At the r²SCAN-L level, CaRhAs (space group P42/mmc) shows an extinction coefficient κ (λ = 193 nm) of 1.454. At the GGA-PBEsol level, orthorhombic TlNbF8 (space group No. 38) (remark: doubtful: two programs disagree under PBEsol) shows an extinction coefficient κ (λ = 193 nm) of 1.104. According to r²SCAN, tetragonal Pt4CuAl5 (space group No. 123) has an extinction coefficient κ (λ = 193 nm) of 1.722. According to GGA-PBEsol, rhombohedral Cu3NbSe3Te (space group No. 160) has an extinction coefficient κ (λ = 193 nm) of 1.354.